Computed values

(110)-oriented Pd₂SrZr surface (space group P4/mmm), slab thickness = 9.6 Å by HSE06 => calculated E_g 0.0 eV
CrCu₃Se₄ (space group P4̄3m), Ga(Cr), site fraction 1/4 by r²SCAN+rVV10 => density of states N(E) averaged over approximately E_F ± 0.4 eV 0.553 states/eV per atom, spin polarization P close to the Fermi level 22.45 %, total magnetization of the cell 2.305 Bohr magnetons, highest spin magnetic moment among all atomic sites 1.780 Bohr magnetons
AlPd (space group P2₁3) by r²SCAN+rVV10 (remark: doubtful) => density of states N(E) averaged over approximately E_F ± 0.4 eV 0.212 states/eV per atom
Cl₂Lu₂Sn (space group P3̄m1), atomically thin sheet, 1L by rev-vdW-DF2 => density of states N(E) averaged over approximately E_F ± 0.2 eV 0.273 states/eV per atom